Na₃Bi₄Te₈ (P3̄m1) / DFT (r2SCAN) / theoretical density 6.36 g/cm3 / energy above the lowest-energy combination of other phases 42 meV/atom / cohesive energy (E_coh) 2.56 eV/atom / DOS at EF 0.43 per eV per atom